Simulation summary

Task: estimate the r2SCAN meta-GGA result for In8W7Se15S7 in P3.
Answer: shear modulus μ 14 GPa and elastic modulus (E) 35 GPa

Task: estimate the r2SCAN meta-GGA result for orthorhombic Pb2ZrO6 in Pbcn.
Answer: bulk elastic modulus 141 GPa

Task: estimate the r2SCAN+rVV10 result for the (100) surface plane of cubic Mg4Ga6Se13 in I-43m.
Answer: E_surf 0.42 J/m^2

Q: What does HSE06 hybrid DFT give for Si12AsN15 in P3?
A: The net magnetic moment μ is 0.00 μB/atom.

Task: estimate the r2SCAN meta-GGA result for the (001) surface of Ir4GeSb3 in P21/m.
Answer: E_surf 0.97 J/m^2

Q: What does r2SCAN meta-GGA give for He_i in rhombohedral Ca6FeCrN6 in R3?
A: The He–host binding energy for a single guest atom is -0.24 eV, the relaxation volume Ω_rel of an interstitial helium atom is 0.9 Å³ and the change in total magnetic moment of the cell on adding one He atom is 0.00 μ_B.

Q: What does r2SCAN+U (on a learned potential's structures, which DFT didn't relax again where its forces were small, with any size correction from that potential's own relaxations) give for orthorhombic Ti3SnO8 in Pmma (ion: O, by: vacancy, directions: 1) (remark: here with no correction for the supercell's size)?
A: The O vacancy migration barrier along the lowest-energy path is 0.01 eV.

Q: What does r2SCAN meta-GGA give for Ge3Ir2Te3 in R-3?
A: The heat of formation is -0.40 eV atom⁻¹.

Task: estimate the r2SCAN+rVV10 result for K2HgSnTe4 in I-42m.
Answer: calculated density 5.58 g/cc and E_coh 2.70 eV atom⁻¹

Task: estimate the r2SCAN meta-GGA result for the (111) surface plane of triclinic PbHf15O32 in P1.
Answer: E_surf 1.45 J/m^2

Q: What does r2SCAN+rVV10 give for LiMgCdAlS4 in Pc?
A: The calculated density is 2.88 g/cc, the E_compound − E_competing phases is 10 meV atom⁻¹ and the E_coh is 3.95 eV atom⁻¹.

Task: estimate the r2SCAN meta-GGA result for orthorhombic Mn8Ge in Cmcm.
Answer: shear modulus μ 55 GPa and elastic modulus (E) 133 GPa

Task: estimate the the study of doping limits (r2SCAN+rVV10, against HSE06's band edges) result for orthorhombic BaHfTe3 in Pnma.
Answer: E_pin(p-type) − E_VBM -0.86 eV and n-type doping limit below the conduction band minimum -0.78 eV

Task: estimate the r2SCAN+rVV10 result for orthorhombic HgZnGa3As3Se2 in Pmn21.
Answer: net magnetic moment μ 0.00 μB/atom

Q: What does HSE06, of the electrons alone, at long wavelengths give for trigonal strontium metatantalate in P-31m?
A: The refractive index anisotropy (Δn) is 0.267 and the n is 1.884.

Q: What does r2SCAN meta-GGA give for triclinic La3Bi2Ga3O12 in P1?
A: The shear modulus μ is 43 GPa and the elastic modulus (E) is 109 GPa.